Computed values

formula & space group & functional & perceptual lightness L* & CIE 1976 a* coordinate & CIELAB yellow-blue coordinate b* & C*_ab \\
\hline
hexagonal Ba-Cu-Zn-Sn compound Ba₂CuZnSn₂ & P-6m2 & DFT (r2SCAN) & 70 & 15 & 17 & 23 \\
orthorhombic Mg-Ni-Ga compound MgNiGa₂ & Cmcm & DFT (r2SCAN) & 78 & 1 & 0.00 & 1 \\